| crystal | case | theory | remark | log10 of the uptake rate on W(110) over that on SiO2 (150 °C) | log10 of the uptake rate on W(110) over that on SiO2 (250 °C) | log10 of the uptake rate on W(110) over that on SiO2 (350 °C) |
|---|---|---|---|---|---|---|
| W(110) (clean) vs. a-SiO$_{2}$ (4.1 OH nm⁻²) | initial uptake of tetraisopropoxohafnium after the inhibitor aniline (100 Pa; a full layer wherever it stays), precursor at 10 Pa | transition-state theory on rev-vdW-DF2//r2SCAN+rVV10 (no better than guessing on published processes) | this method missed its lab check on sticking probabilities; first steps on ideal surfaces, not a film's selectivity; one patch of a glass that a learned potential made; the slab has a lower form; this approach missed its lab check on selectivity; uptake on W(110) may be too high | 0.0 | -0.4 | -1.7 |